Calculated properties

Tl2O6BrCl (space group R3m) by HSE12 (remark: doubtful) → average electron effective mass 0.93 mₑ
GaSiTe4 (space group I-4) by r2SCAN+SOC → electronic density of states near the Fermi level (within about 0.4 eV) 0.564 states/eV per atom
(100)-oriented CuAuZr surface (space group I4mm), 8.5 Å thick film by mBEEF → work function Φ 3.94 eV
Al2Sr3As4 (space group C2/m) by PET-OMat-S (machine-learned potential) → elastic Debye temperature θD 223.7 K
Mg2CdZn2S5 (space group I-4m2) by hybrid DFT (HSE06) → calculated energy band gap 3.36 eV
(001)-oriented AuLaS2 surface (space group Pmma), 5.8 Å thick film by hybrid DFT (HSE06) → calculated Eg (direct) 1.857 eV
(100)-oriented Ir3MoTi4 surface (space group I4/mmm), 4.4 Å thick film by DFT (r2SCAN) → mean NN distance 2.546 angstrom, slab thickness between the outermost nuclei 2.206 angstrom, minimum distance between any two atoms 2.530 angstrom
AuNaI3 (space group C2/m) by DFT (r2SCAN) (remark: doubtful) → reciprocal of the direction-averaged inverse hole effective mass 0.412 mₑ
delafossite CuLaO2 (space group R-3m), Cr-for-Cu substitution, 1 of 8 replaced by DFT (PBEsol) → substitutional energy 0.86 eV
Ca4H6BrCl (space group C2/m) by DFT (PBEsol) (remark: doubtful) → average electron effective mass 0.56 mₑ
Ti2Hf2Se7Te (space group Pm) by r2SCAN+D3(BJ) → electronic density of states near the Fermi level (within about 0.4 eV) 0.275 states/eV per atom
(001)-oriented VNiO4 surface (space group C2/m), 12.0 Å thick film by PBEsol+DMFT → calculated energy band gap 0.00 eV
AlIn5AsP3Sb2 (space group Pm) by PET-OMAD-S (machine-learned potential) → formation energy from the elements -0.16 eV/atom
K4Ag2SbBi (space group Amm2) by DFT-LDA (remark: doubtful) → reciprocal of the direction-averaged inverse hole effective mass 1.674 mₑ
NiRh3 (space group I4/mmm) by optPBE-vdW → electronic density of states near the Fermi level (within about 0.2 eV) 1.562 states/eV per atom, ⟨vF⟩ 3.040 10⁵ m/s, spin polarization ratio near the Fermi energy -1.66 %, largest local spin magnetic moment μ_spin 0.273 μ_B
(100)-oriented ZrYAs surface (space group P4/nmm), 4.1 Å thick film by PET-OMAD-S (machine-learned potential) → surface energy per unit area 1.29 J m-2
RbGaPH (space group P3m1), (11-20) surface, 3.9 Å film by HISS → calculated Eg (direct) 3.016 eV
Ag5F3Br2 (space group C2/m), neutral missing Ag atom (4-fold site), 30 atoms per supercell by GAM → calculated largest eigenvalue gap in the neighborhood of the Fermi level 0.915 eV, calculated gap between the highest occupied and lowest unoccupied levels 0.000 eV
(0001)-oriented Cu3YMg3 surface (space group P63/m), 10.9 Å thick film by hybrid DFT (HSE06) (remark: doubtful: it includes the strain energy of another functional's geometry) → surface energy per unit area 1.05 J m-2
Pd2Ge (space group P31m), Bi substituting for Ge (site 1 of 2), 1 in 9 by rev-vdW-DF2 → electronic density of states near the Fermi level (within about 0.4 eV) 0.220 states/eV per atom
(100)-oriented Ni4CaGe6 surface (space group I-42m), 9.4 Å thick film by TM (remark: doubtful: it includes the strain energy of another functional's geometry) → surface energy per unit area 1.44 J m-2
(110)-oriented ZnPt5 surface (space group P4/mmm), 9.7 Å thick film by vdW-DF3-opt2 → work function Φ 5.74 eV
RuLi3O4 (space group P2/c), F-for-O substitution (next to 5 Li and 1 Ru), 1 of 16 replaced by WC → total magnetic moment per cell 1 μ_B, largest local spin magnetic moment μ_spin 1.661 μ_B
InRuLa3 (space group P63/mmc) by hybrid DFT (HSE06) (remark: doubtful: it includes the strain energy of another functional's geometry) → formation energy from the elements -0.51 eV/atom